KBaCu2As2 (P-3m1, No. 164), wavelength: 633, thickness: 10 | r²SCAN | yellowness b*: 7 | chroma C*: 19 | share of sunlight that a flat surface absorbs: 61 % | transmittance of daylight through a film 10 nm thick: 73 % | width of the hyperbolic range of photon energy: 0.33 eV | contrast of the reflectance between polarisations at 633 nm: 21 points
YPt2In (P63/mmc, No. 194), wavelength: 633, thickness: 10 | GGA-PBEsol | yellowness b*: 5 | chroma C*: 5 | share of sunlight that a flat surface absorbs: 40 % | transmittance of daylight through a film 10 nm thick: 33 % | width of the hyperbolic range of photon energy: 0.00 eV | contrast of the reflectance between polarisations at 633 nm: 7 points
SrBiI (P4/nmm, No. 129), wavelength: 633, thickness: 10 | GGA-PBEsol | yellowness b*: 20 | chroma C*: 32 | share of sunlight that a flat surface absorbs: 45 % | share of daylight that a film 10 nm thick passes: 79 % | width of the hyperbolic range of photon energy: 1.86 eV
Ti3ZnC (Pm-3m), wavelength: 633, thickness: 10 | GGA-PBEsol | yellowness b*: 6 | chroma C*: 9 | share of sunlight that a flat surface absorbs: 48 % | transmittance of daylight through a film 10 nm thick: 17 % | width of the hyperbolic range of photon energy: 0.00 eV | contrast of the reflectance between polarisations at 633 nm: 0 points
KHgCl (Cmcm, No. 63), wavelength: 633, thickness: 10 | r²SCAN | yellowness b*: -5 | chroma C*: 7 | share of sunlight that a flat surface absorbs: 72 % | transmittance of daylight through a film 10 nm thick: 47 % | width of the hyperbolic range of photon energy: 0.61 eV | contrast of the reflectance between polarisations at 633 nm: 22 points
CaInSe2 (P4/nmm), wavelength: 633, thickness: 10 | GGA-PBEsol | yellowness b*: -10 | chroma C*: 12 | share of sunlight that a flat surface absorbs: 57 % | share of daylight that a film 10 nm thick passes: 58 % | width of the hyperbolic range of photon energy: 1.24 eV
CaMgPb2 (Fm-3m, No. 225), wavelength: 555, thickness: 10 | GGA-PBEsol | yellowness b*: 9 | chroma C*: 15 | share of sunlight that a flat surface absorbs: 24 % | transmittance of daylight through a film 10 nm thick: 46 % | width of the hyperbolic range of photon energy: 0.00 eV | contrast of the reflectance between polarisations at 555 nm: 0 points
BaMgTl3 (I-4m2), wavelength: 250, thickness: 10 | GGA-PBEsol | yellowness b*: 0.00 | chroma C*: 0.00 | share of sunlight that a flat surface absorbs: 37 % | transmittance of daylight through a film 10 nm thick: 23 % | width of the hyperbolic range of photon energy: 0.00 eV | contrast of the reflectance between polarisations at 250 nm: 20 points
SrPd2Be2 (I4/mmm, No. 139), wavelength: 633, thickness: 10 | GGA-PBEsol | yellowness b*: 16 | chroma C*: 16 | share of sunlight that a flat surface absorbs: 34 % | transmittance of daylight through a film 10 nm thick: 37 % | width of the hyperbolic range of photon energy: 0.33 eV | contrast of the reflectance between polarisations at 633 nm: 7 points
Hf2TiSb (I-4), wavelength: 633, thickness: 10 | r²SCAN | yellowness b*: 5 | chroma C*: 5 | share of sunlight that a flat surface absorbs: 46 % | transmittance of daylight through a film 10 nm thick: 25 % | width of the hyperbolic range of photon energy: 0.00 eV | contrast of the reflectance between polarisations at 633 nm: 0 points
BaSrNb2O6 (Fm-3m, No. 225), wavelength: 633, thickness: 10 | GGA-PBEsol | yellowness b*: 23 | chroma C*: 70 | share of sunlight that a flat surface absorbs: 39 % | transmittance of daylight through a film 10 nm thick: 95 % | width of the hyperbolic range of photon energy: 0.00 eV | contrast of the reflectance between polarisations at 633 nm: 0 points
Ba5Mg44P10 (Cmmm, No. 65), wavelength: 800, thickness: 10 | r²SCAN | yellowness b*: 18 | chroma C*: 18 | share of sunlight that a flat surface absorbs: 24 % | transmittance of daylight through a film 10 nm thick: 52 % | width of the hyperbolic range of photon energy: 0.00 eV | contrast of the reflectance between polarisations at 800 nm: 8 points
Os2BeSi (Fm-3m, No. 225), wavelength: 400, thickness: 10 | r²SCAN | yellowness b*: 63 | chroma C*: 64 | share of sunlight that a flat surface absorbs: 21 % | share of daylight that a film 10 nm thick passes: 63 % | width of the hyperbolic range of photon energy: 0.00 eV
LiMgPd2Sb2 (P-4m2, No. 115), wavelength: 633, thickness: 10 | GGA-PBE | yellowness b*: 25 | chroma C*: 46 | share of sunlight that a flat surface absorbs: 31 % | transmittance of daylight through a film 10 nm thick: 79 % | width of the hyperbolic range of photon energy: 0.00 eV | contrast of the reflectance between polarisations at 633 nm: 2 points
ZnAl (P-6m2, No. 187), wavelength: 633, thickness: 10 | GGA-PBEsol | yellowness b*: 0.00 | chroma C*: 0.00 | share of sunlight that a flat surface absorbs: 9 % | transmittance of daylight through a film 10 nm thick: 10 % | width of the hyperbolic range of photon energy: 0.00 eV | contrast of the reflectance between polarisations at 633 nm: 1 points
MgPtGe (F-43m), wavelength: 532, thickness: 10 | GGA-PBEsol | yellowness b*: 45 | chroma C*: 45 | share of sunlight that a flat surface absorbs: 27 % | transmittance of daylight through a film 10 nm thick: 60 % | width of the hyperbolic range of photon energy: 0.00 eV | contrast of the reflectance between polarisations at 532 nm: 0 points
Li5Cu2Ge2 (P-3m1), wavelength: 633, thickness: 10 | GGA-PBE | yellowness b*: 27 | chroma C*: 29 | share of sunlight that a flat surface absorbs: 43 % | transmittance of daylight through a film 10 nm thick: 54 % | width of the hyperbolic range of photon energy: 0.24 eV | contrast of the reflectance between polarisations at 633 nm: 4 points
Ni4Zn3Ge5 (P-43m), wavelength: 633, thickness: 10 | GGA-PBEsol | yellowness b*: 9 | chroma C*: 9 | share of sunlight that a flat surface absorbs: 31 % | transmittance of daylight through a film 10 nm thick: 30 % | width of the hyperbolic range of photon energy: 0.00 eV | contrast of the reflectance between polarisations at 633 nm: 0 points
RbAuC4 (P6/mmm, No. 191), wavelength: 1064, thickness: 10 | GGA-PBE | yellowness b*: 3 | chroma C*: 4 | share of sunlight that a flat surface absorbs: 66 % | transmittance of daylight through a film 10 nm thick: 56 % | width of the hyperbolic range of photon energy: 1.09 eV | contrast of the reflectance between polarisations at 1064 nm: 74 points
Sr2ThS3 (C2/m, No. 12), wavelength: 633, thickness: 200 | GGA-PBEsol | yellowness b*: -6 | chroma C*: 8 | share of sunlight that a flat surface absorbs: 55 % | transmittance of daylight through a film 200 nm thick: 5 % | width of the hyperbolic range of photon energy: 0.00 eV | contrast of the reflectance between polarisations at 633 nm: 4 points
Au5Ga4Sb3 (R-3m), wavelength: 633, thickness: 10 | GGA-PBEsol | yellowness b*: 1 | chroma C*: 1 | share of sunlight that a flat surface absorbs: 20 % | transmittance of daylight through a film 10 nm thick: 19 % | width of the hyperbolic range of photon energy: 0.00 eV | contrast of the reflectance between polarisations at 633 nm: 0 points
NbMo5 (Cmmm, No. 65), wavelength: 633, thickness: 10 | r²SCAN | yellowness b*: 3 | chroma C*: 3 | share of sunlight that a flat surface absorbs: 33 % | transmittance of daylight through a film 10 nm thick: 14 % | width of the hyperbolic range of photon energy: 0.00 eV | contrast of the reflectance between polarisations at 633 nm: 1 points
Sr2AlSi2 (I4/mmm), wavelength: 555, thickness: 10 | GGA-PBEsol | yellowness b*: -2 | chroma C*: 2 | share of sunlight that a flat surface absorbs: 43 % | transmittance of daylight through a film 10 nm thick: 36 % | width of the hyperbolic range of photon energy: 0.00 eV | contrast of the reflectance between polarisations at 555 nm: 45 points
Sr2TaReO6 (Fm-3m, No. 225), wavelength: 633, thickness: 10 | GGA-PBEsol | yellowness b*: 45 | chroma C*: 46 | share of sunlight that a flat surface absorbs: 54 % | share of daylight that a film 10 nm thick passes: 56 % | width of the hyperbolic range of photon energy: 0.00 eV